At the HISS level, the V_O-2H complex in a-GaZnO with Ga:Zn = 1:2 (avg. over sites) (remark: a learned potential made the glass; not checked against measurements) shows a transition level below conduction band (+2/0) of 0.41 eV and a transition level below conduction band (+2/0, after any downhill hop at each charge) of 0.43 eV.
At the transition-state theory on HSE06-D3(BJ)//r²SCAN+rVV10 level, the reaction O-H* + MoCl5 → O-MoCl4* + HCl at a full inhibitor layer of ethanol (bound by EtOH + OH* → C2H5O* + H2O; 5.9 per nm²), less one molecule per cell, on amorphous HfO₂ with 6.7 OH/nm² (surface cell area 1.19 nm², p = 10 Pa) (remark: not checked against measurements; from a constrained structure, not a true saddle; its electronic state is in doubt; one patch of a glass that a learned potential made; with estimated vibrations) shows a Arrhenius activation energy of the reaction from the adsorbed state (400 °C) of 0.11 eV and a log10 of the rate constant of the reaction from the adsorbed state in s⁻¹ (400 °C) of 9.9.
At the PBEsol ΔSCF on HSE06 geometries level, a Si atom (bonded to 2 O at 1.61 to 1.62 Å, 1 N at 1.83 Å and 1 Si at 2.33 Å; 2.3 Å from the defect's centre; 0.9 Å into the amorphous Si4O5N2 from the interface) at interstitial H (charge +1; 1.7 Å into the amorphous Si4O5N2 from the interface) in a stack of Si₄O₅N₂ on (001) silicon (remark: atoms' shifts narrowly missed their lab check; one small model of the interface; the frozen core made Si's shifts 12% too large in test molecules) shows a core-level Si 2p binding-energy shift (relative to the same atom without the defect) of 1.08 eV, an initial-state part of the Si 2p shift (relative to the same atom without the defect) of 1.10 eV and a final-state (screening) part of the Si 2p shift (relative to the same atom without the defect) of -0.02 eV.
At the HSE06 level, an O atom (bonded to 1 Si at 1.59 Å and 1 Al at 1.71 Å with an angle of 119°; 2.7 Å from the defect's centre; 0.4 Å into the amorphous SiO2 from the interface) at an O vacancy (charge +2; 1.2 Å into the amorphous Al2O3 from the interface) in a stack of a-Al₂O₃/a-SiO₂ stack (remark: one small model of the interface; includes a wider rearrangement of the stack) shows an intrinsic-atomic-orbital (IAO) charge of O (ground state) of -0.96 e.
According to ωB97M-V/C-PCM//B3LYP-D4, the aqueous cleavage of the Al-N bond of [Al(OH)3-NH2]⁻ (a cluster model of AlN in an alkali) by F⁻ (1 M etchant, 3 more waters treated explicitly, bond from the metal to the incoming group forms first) (remark: this method missed its lab check; continuum solvation is poor at so high a charge; the metal has fewer neighbors than in many solids, so may react far more easily than its film; the metal may hold too few waters; ωB97M-V's barriers on metals are below measured ones) has a Gibbs energy barrier at 25 °C (largest rise from the reactants or any minimum reached first) of 53.2 kJ/mol and a log10 of the Eyring rate per bond in s⁻¹ (25 °C, 1 mol/L of etchant) of 3.5.
At the CCSD(T)//ωB97X-D3(BJ) level, the gas-phase reaction MoO2Br2 + SiH(NH2)3 → MoH(O)2Br + SiBr(NH2)3 (second reactant: a molecular model of a hydride on nitride; surface modeled: silicon nitride) (remark: not checked against measurements) shows a reaction enthalpy at 298 K of 28.4 kJ/mol.
According to transition-state theory on r²SCAN-D4//PBE0-D3(BJ), the gas-phase reaction ZrEtCl3 → ZrHCl3 + C2H4 (remark: not checked against measurements; the saddle lies below the separated products) has a log10 of the high-pressure rate constant in s⁻¹ (200 °C) of -1.2, a log10 of the high-pressure rate constant in s⁻¹ (300 °C) of 1.3 and a log10 of the high-pressure rate constant in s⁻¹ (400 °C) of 3.0.
At the r²SCAN level, RuAl (CsCl prototype), Σ5 (310)[001] symmetric tilt GB, Si on Ru site (on a Ru site at a distance of 1.7 Å from the grain boundary plane, 1 solute atom per 0.84 nm² of boundary) (remark: not checked against measurements) shows a segregation energy from a substitutional site in bulk RuAl (negative if bound) of -0.45 eV.
At the scalar-relativistic PBE0 level, an isolated pair of neutral Cu and Lu atoms (lowest electronic state found, classical scattering by the repulsive part of the potential, by centre-of-mass energy) (remark: not checked against measurements) shows a momentum-transfer cross section (at 100 eV) of 4.08 Å², a momentum-transfer cross section (at 300 eV) of 2.65 Å², a momentum-transfer cross section (at 1000 eV) of 1.55 Å² and a momentum-transfer cross section (at 3000 eV) of 0.874 Å².
At the r²SCAN with semicore states level, an O atom (bonded to 2 In and 2 Zn at 1.95 to 2.35 Å) in amorphous In-Ga-Zn-O (In:Ga:Zn = 5:1:3) (defect-free, melt-quenched sample 4) (remark: such values missed their lab check; a learned potential made the glass) shows a quadrupole coupling C_Q of ¹⁷O of 2.29 MHz.
According to binary-encounter-Bethe (BEB) theory on Hartree-Fock orbitals with an ωB97M-V threshold, gaseous Si(SiMe3)F3 (name: trifluoro(trimethylsilyl)silane) (remark: not checked against measurements) has an electron-impact ionization rate coefficient (Maxwellian electrons, kT = 2 eV) of 1.7e-16 m³/s, an electron-impact ionization rate coefficient (Maxwellian electrons, kT = 3 eV) of 1.7e-15 m³/s, an electron-impact ionization rate coefficient (Maxwellian electrons, kT = 5 eV) of 1.4e-14 m³/s and an electron-impact ionization rate coefficient (Maxwellian electrons, kT = 10 eV) of 9e-14 m³/s.
According to PBE0-D3(BJ), the gas-phase reaction TiBr4 + H2S → TiBr3(SH) + HBr has a magnitude of the transition state's imaginary frequency of 221 cm-1, a S-H distance in the transition state (breaking bond) of 1.760 Å, a Ti-Br distance in the transition state (breaking bond) of 2.931 Å, a Br-H distance in the transition state (forming bond) of 1.589 Å and a Ti-S distance in the transition state (forming bond) of 2.417 Å.
According to PBEsol, the band of the Ge-Cl stretch of Cl bonded to Ge (4 modes per cell) on Cl-saturated Si₀.₅Ge₀.₅(100)-(2×1) with one Cl per dimerized surface atom (1.2 nm² surface cell) (remark: one random arrangement of the alloy) has a mean length of the stretching bonds of 2.164 Å.
According to ωB97M-V//ωB97X-D3(BJ), the gas-phase dissociation Si(iBu)F2⁻ → SiF2 + iBu⁻ (remark: not checked against measurements) has a dissociation energy at 0 K of 3.22 eV.
According to PBE0-D3(BJ)//ωB97X-D3(BJ), the gas-phase ion-pair formation e⁻ + RuCpH(CO)2 → RuH(CO)2⁺ + Cp⁻ + e⁻ (remark: not checked against measurements) has a thermochemical threshold energy at 0 K of 10.19 eV.
According to LAK + Landauer transport, the fcc-Ir(111)/C11b-WSi₂(110) interface (bottom-up, matched 3:1 in-plane cells, ≤ 2.3% lattice strain, aligned close-packed directions) (remark: the same calculation in r2SCAN missed its lab check on sharp joins of pure metals; an idealized interface; sensitive to the cell, as the crystal has few channels) has a specific resistance of 11.7 fΩ m², a mean electron reflection probability (incident from the lower Ir) of 96.7 %, a mean electron reflection probability (incident from the upper WSi2) of 51.1 % and a Landauer conductance per area of 0.06326 ×10¹⁵ S/m².